DFT results

Mo–Cl bond scission of MoCl* to Mo* + Cl* over Mo(110) / harmonic transition-state theory on r²SCAN+rVV10//rev-vdW-DF2 (remark: the same calculation in rev-vdW-DF2 missed its lab check on barriers) / log10 of the forward rate coefficient in s⁻¹ at 200 °C 11.8 / log10 of the forward rate coefficient in s⁻¹ at 300 °C 12.0 / log10 of the forward rate coefficient in s⁻¹ at 400 °C 12.1 / lg(k_rev/s⁻¹) at 300 °C, site-normalised, unit coverages 9.3
*CH2CH2OH → *CHCH2OH + *H over Ir(111) / harmonic transition-state theory on rev-vdW-DF2 (remark: this method missed its lab check on barriers) / log10 of the forward rate coefficient in s⁻¹ at 200 °C 9.4 / log10 of the forward rate coefficient in s⁻¹ at 300 °C 10.0 / log10 of the forward rate coefficient in s⁻¹ at 400 °C 10.5 / lg(k_rev/s⁻¹) at 300 °C, site-normalised, unit coverages 7.7
surface reaction C2H4* + O* ⟶ CH2CH* + OH* on the Ru(10-11) slab / harmonic transition-state theory on r²SCAN+rVV10//rev-vdW-DF2 (remark: the same calculation in rev-vdW-DF2 missed its lab check on barriers) / log10(kf/s⁻¹) at 200 °C, per site at unit coverages 1.3 / log10(kf/s⁻¹) at 300 °C, per site at unit coverages 3.4 / log10(kf/s⁻¹) at 400 °C, per site at unit coverages 4.8 / lg(k_rev/s⁻¹) at 300 °C, site-normalised, unit coverages 5.2
conversion of RhO(Me-amd) adsorbed on Rh(111) into surface-bound Rh(Me-amd) and one oxygen adatom, Me-amd: N,N'-dimethylacetamidinate / harmonic transition-state theory on r²SCAN+rVV10//rev-vdW-DF2 (remark: the same calculation in rev-vdW-DF2 missed its lab check on barriers; the slab's lower magnetic state isn't used) / log10 of the forward rate coefficient in s⁻¹ at 200 °C 9.3 / log10 of the forward rate coefficient in s⁻¹ at 300 °C 10.0 / log10 of the forward rate coefficient in s⁻¹ at 400 °C 10.5 / lg(k_rev/s⁻¹) at 300 °C, site-normalised, unit coverages 11.1